Formula & Space group & Functional & net magnetic moment μ [Bohr magnetons per atom] \\
\hline
Cs4BeSb2 & R-3m & r2SCAN+rVV10 & 0.0 \\
KScH$_2$O & P4/mmm & DFT (r2SCAN) & 0.0 \\
AgCuZrS$_3$ & Pmma & hybrid DFT (HSE06) & 0.0 \\
NaCuCl$_2$ & R$\bar{3}$m & DFT (r2SCAN) & 0.0 \\
CsBaAs & P6$_3$/mmc & r2SCAN+rVV10 & 0.0 \\
Sc$_2$AsI$_2$ & P$\bar{3}$m1 & DFT-LDA & 0.0 \\
Li8Zn5Si3 & R3m & r2SCAN+rVV10 & 0.0 \\
ScTaS$_4$ & P2/c & r2SCAN+rVV10 & 0.0 \\
Zr$_3$CdC & Pm$\bar{3}$m & DFT (r2SCAN) & 0.0 \\
Y$_2$Ir$_3$Al$_9$ & Cmcm & DFT (r2SCAN) & 0.0 \\
Lu7Y2Pd6Cu & P4/mmm & DFT (r2SCAN) & 0.0 \\
SbBO$_3$ & P2$_1$/c & DFT (r2SCAN) & 0.0 \\
Pb$_3$O$_2$Br$_2$ & Pnma & r2SCAN+rVV10 & 0.0 \\
rhombohedral perovskite cesium germanium iodide & - & r2SCAN+rVV10 & 0.0 \\
Rb$_2$CdSnTe$_4$ & I$\bar{4}$2m & r2SCAN+rVV10 & 0.0 \\
Y2ZnO2 & I4/mmm & DFT (r2SCAN) & 0.0 \\